Calculated properties

With r2SCAN meta-GGA, we obtain for AlTaO4 [I4_1md] a calculated density of 7.30 g/cm³, an energy relative to the most stable decomposition products of 42 meV atom⁻¹ and a cohesive energy of 6.99 eV per atom. Measurements on AlTaO4 (alumotantite, Pbcn) find a density of 7.47 g/cm³.
With r2SCAN+rVV10, we obtain for BaMg2P2 [P-3m1] a calculated density of 3.31 g/cm³, an energy relative to the most stable decomposition products of -120 meV atom⁻¹ and a cohesive energy of 3.72 eV per atom.
With r2SCAN meta-GGA, we obtain for ZnCrO4 [Cmcm] a calculated density of 4.21 g/cm³, an energy relative to the most stable decomposition products of -49 meV atom⁻¹ and a cohesive energy of 4.49 eV per atom.
Calculations on CuS2 [Pa-3] with r2SCAN meta-GGA yield a calculated density of 4.38 g/cm³, an energy relative to the most stable decomposition products of 5 meV atom⁻¹, a cohesive energy of 3.45 eV per atom and a N(E_F) of 0.48 per eV per atom. When CuS2 (Pa-3) is measured, the density is 4.24 g/cm³ (pyrite type).